We ran HSEsol on base-centered orthorhombic (BCO) NiTi (biaxially strained by -1.5% in the (001) plane, cell otherwise fixed) and found that its mean density of states in a window of roughly ±0.2 eV centred on EF is 0.235 states/eV per atom, its Fermi velocity averaged over the Fermi surface is 4.164 10⁵ m/s, its E(ε) − E(0) is 7.190 meV atom⁻¹ and its mean in-plane normal stress in the tension-positive convention is -6.242 GPa.
When MgZrIrTl in F-43m, #216 is calculated with HSE06, the second-order elastic constant C44 is 83.59 GPa and the Poisson's ratio (Voigt–Reuss–Hill average) is 0.370.
When PbSnSSe in Cm is calculated with r2SCAN (remark: doubtful), the static dielectric constant ε0 is 34.9.
When Cu2CdGeSeSTe2 in Cm, #8 is calculated with LDA (remark: doubtful: it includes the strain energy of another functional's geometry), the E_f is -0.22 eV/atom.